| Compound | System | Functional | Remark | Computed mean energy of the third-lowest majority-spin Mo d level in the gap (above the valence band edge) [eV] | Computed bottom of the third-lowest majority-spin Mo d level in the gap (above the valence band edge) [eV] | Computed top of the third-lowest majority-spin Mo d level in the gap (above the valence band edge) [eV] | Filling of the third-lowest majority-spin Mo d level in the gap [%] | Share on Mo of the third-lowest majority-spin Mo d level in the gap [%] |
|---|---|---|---|---|---|---|---|---|
| MgZnO2 (space group 26, Pmc2₁) with an Mo concentration of 6.6×10²⁰ cm⁻³ on Zn sites (3.12% of them) | ordered alloy, periodic array of neutral dopants, at the undoped r2SCAN lattice, site symmetry 1, no spin-orbit coupling | TASK on r2SCAN geometries | not checked against measurements; another form is close in energy, and other methods may prefer it; its carriers are neither clearly free nor bound | 3.45 | 3.40 | 3.46 | 100 | 69 |